DFT results

Crystal & Symmetry & System & Method & Remark & Substitution energy [eV] \\
\hline
orthorhombic LaGaO$_{3}$ & Pnma, No. 62 & Ca$_\text{La}$, 1 in every 8 substituted & r²SCAN+D3(BJ)-ATM & doubtful: it includes the strain energy of another functional's geometry & 4.02 \\